DFT results

[r²SCAN] rock-salt HfN (space group Fm-3m, cubic): tensile strain at maximum stress = 12 %, ideal tensile strength along ⟨100⟩ = 30.3 GPa
[r²SCAN] vacancy-ordered double perovskite WCs2Cl6 (space group Fm-3m, cubic): tensile strain at maximum stress = 30 %, ideal tensile strength along ⟨100⟩ = 2.05 GPa
[r²SCAN] Al (space group P6/mmm, hexagonal): tensile strain at maximum stress = 28 %, σ_ideal (tension ∥ c) = 11.6 GPa
[r²SCAN] murdochite-type MnMg6O8: tensile strain at maximum stress = 28 %, ideal tensile strength along ⟨100⟩ = 20.4 GPa
[r²SCAN] Ta3Ga2 (space group P4/mbm): tensile strain at maximum stress = 28 %, σ_ideal (tension ∥ c) = 35.7 GPa
[r2SCAN+U] V2Ba3O7 (space group I4/mmm, tetragonal): tensile strain at maximum stress = 6 %, σ_ideal (tension ∥ c) = 4.80 GPa
[r²SCAN] VCuO3 (space group Im-3, cubic): tensile strain at maximum stress = 16 %, ideal tensile strength along ⟨100⟩ = 28.8 GPa
[r²SCAN] Ta2N (space group P-31m, trigonal): tensile strain at maximum stress = 40 %, σ_ideal (tension ∥ c) = 54.0 GPa
[r²SCAN] Ga2Co3Er (space group P6/mmm, hexagonal): tensile strain at maximum stress = 24 %, σ_ideal (tension ∥ c) = 27.2 GPa
[r²SCAN] V4TaHf (space group F-43m, cubic): tensile strain at maximum stress = 28 %, ideal tensile strength along ⟨100⟩ = 25.0 GPa
[r²SCAN] θ-TaN (space group P-6m2): tensile strain at maximum stress = 32 %, σ_ideal (tension ∥ c) = 120.8 GPa
[r²SCAN] GaGeO3 (space group P-31m, trigonal): tensile strain at maximum stress = 16 %, σ_ideal (tension ∥ c) = 15.23 GPa